Calculated properties

Formula & Space group & Case & Functional & Result & measured \\
\hline
tetragonal NaCuF$_{2}$ & P4/mmm & - & GGA-PBE & B$_{0}$ 62 GPa & - \\
rhombohedral AgPd$_{3}$Zn$_{4}$ & R$\bar{3}$m & at 6 GPa & GGA-PBEsol & mean atomic volume 14 Å^3/atom & - \\
orthorhombic InAlN$_{2}$ & Pmc2$_{1}$ & +1.6% biaxial strain in the (001) plane & GGA-PBE & calculated E$_{g}$ (direct) 1.228 eV & Al0.5In0.5N (alloy, wurtzite, P63mc): optical gap = 2.56 eV (film, sputtered on sapphire, degenerate n-type 10^20-10^21 cm-3, Burstein-Moss shifted) \\
rhombohedral Hg$_{5}$S$_{3}$Se$_{2}$ & R3m & -1% biaxial strain in the (0001) plane & GGA-PBEsol & lattice constant a 4.187 Å; lattice parameter c 52.40 Å; mass per unit volume 7.871 g/cm^3; mean nearest-neighbor separation 2.568 Å; shortest Se–neighbor distance in the first coordination shell 2.628 Å; first-shell Se bond distance (max.) 2.651 Å & - \\